Computed values

- tetragonal CsRbNiH<sub>4</sub> (I-4m2, #119): WC computed smallest direct gap 1.338 eV
- La2ScSn2 (Immm): r²SCAN lattice constant a 4.653 Å, lattice constant b 6.609 Å, lattice constant c 10.01 Å, density 6.046 g/cm³, mean distance to the nearest neighbour 3.137 Å
- monoclinic YScTl<sub>2</sub>Se<sub>4</sub> (P2/m, #10): vdW-DF-cx formation energy -1.43 eV/atom
- Sr3Sc2O6 (I4/mmm): rigid-ion Morse (force field) volume 15.5 Å³/atom
- orthorhombic MnFe<sub>2</sub>Al<sub>3</sub> (Cmmm, #65), external pressure of 4 GPa: WC volume 11.7 Å³/atom
- cubic NbMo<sub>15</sub> (Pm-3m, #221): optB86b-vdW density of states within about 0.4 eV of the Fermi level 0.616 states/eV per atom
- orthorhombic YAsTe (Pnma, #62), +3% [001]/[100] shear strain: r²SCAN (remark: doubtful: the cells may differ in a second way, such as a distortion that only some of them made, so their differences needn't come from the stated change) reflectance at 589 nm 40.20 %, refractive index at 589 nm 3.562, extinction coefficient at 589 nm 1.736, refractive index at 193 nm 1.407, extinction coefficient at 193 nm 2.204
- orthorhombic In<sub>5</sub>GaP<sub>4</sub>Sb<sub>2</sub> (Pmm2, #25): r²SCAN lattice constant a 4.273 Å, lattice constant b 4.275 Å, lattice constant c 18.14 Å, density 5.068 g/cm³, mean distance to the nearest neighbour 2.596 Å, shortest distance from P to its first shell of neighbours 2.458 Å
- hexagonal Ba<sub>5</sub>Zn<sub>6</sub> (P-6m2, #187): rev-vdW-DF2 density of states within about 0.4 eV of the Fermi level 0.836 states/eV per atom
- orthorhombic IrPtNi<sub>2</sub>Si<sub>5</sub> (Imm2, #44): SevenNet-l3i5 (machine-learned potential) (remark: without LO-TO splitting) highest zone-center phonon frequency 403 cm-1
- VSn4Te10 (P-3m1): BEEF-vdW (remark: doubtful: it includes the strain energy of another functional's geometry) formation energy -0.10 eV/atom
- tetragonal PtCuAl<sub>6</sub> (P4/mmm, #123): PET-OMat-S (machine-learned potential) elastic constant C44 7.36 GPa, Poisson's ratio (Hill average) 0.413